DFT results

Compound & Case & Theory & Result \\
\hline
alpha-Al$_2$O$_3$ & O self-interstitial ($\mathrm{O_{i}}$), charge state -2, C2 symmetry & r²SCAN & mean bond length d_O–Al from the defect O to its 3 nearest Al atoms (80-atom host supercell, 1×1×1 k-mesh) 1.875 angstrom; total magnetic moment (spin contribution) 0 μB \\
AlN & Ge dopant on an Al site complexed with an O dopant on a N site (GeAl–ON), q = -2, point group Cs & HSE06 at r2SCAN's lattice & mean bond length d_O–Al from the defect O to its 3 nearest Al atoms (72-atom host supercell, 1×1×1 k-mesh) 1.804 angstrom \\